compound & space group & system & theory & WF [eV] \\
\hline
HfTi2NbN4 & C2/m & (010) surface, 6.1 Å film & GGA-PBEsol & 3.3 \\